Simulation summary

FeCo3 in P63/mmc; r²SCAN; magnetic moment per atom: 2.06 Bohr magnetons per atom
antifluorite dicalcium germanide; r²SCAN; magnetic moment per atom: 0.00 Bohr magnetons per atom
Cu₄Al₄Si₇P₁₂Se₄ in P1; HSE; magnetic moment per atom: 0.00 Bohr magnetons per atom
HfO in P-62m; r²SCAN; magnetic moment per atom: 0.00 Bohr magnetons per atom
Zn₃ZrTi₂N₆ in P31m; r2SCANh; magnetic moment per atom: 0.00 Bohr magnetons per atom
MgPo (magnesium polonide) in F-43m; r2SCAN+rVV10; magnetic moment per atom: 0.00 Bohr magnetons per atom
α-IrSn₄; r²SCAN; magnetic moment per atom: 0.00 Bohr magnetons per atom
Zr₇N₆H₂ in P6₃/mmc; r²SCAN; magnetic moment per atom: 0.00 Bohr magnetons per atom
Na₃Li₂Cu₃Ti₄O₁₂ in C2/m; r2SCAN+U; magnetic moment per atom: 0.00 Bohr magnetons per atom
ScAgCd in I4mm; r2SCAN+rVV10 (remark: the magnetic order is undecided); magnetic moment per atom: 0.00 Bohr magnetons per atom
WO3 in Pcc2; HSEsol; magnetic moment per atom: 0.00 Bohr magnetons per atom
WReB₄ in Pmmn; r²SCAN; magnetic moment per atom: 0.00 Bohr magnetons per atom
CoZn₃ in I4/mmm; r²SCAN; magnetic moment per atom: 0.26 Bohr magnetons per atom
ZnGa₆SiAs₈ in F-43m; r²SCAN; magnetic moment per atom: 0.00 Bohr magnetons per atom
ErGaO3 in P63cm; r²SCAN (remark: 4f moments left out); magnetic moment per atom: 0.00 Bohr magnetons per atom
MgCuAs in P4/nmm; r²SCAN; magnetic moment per atom: 0.00 Bohr magnetons per atom